Simulation summary

| crystal | space group | case | theory | remark | nearest-neighbour Ge–As distance, charge state 0 [Å] | Ge displacement from the ideal lattice site, charge state 0 [Å] |
|---|---|---|---|---|---|---|
| zinc-blende AlAs | F-43m | Ge on Al's site | DFT (r2SCAN) | this charge state isn't settled | 2.52 | 0.07 |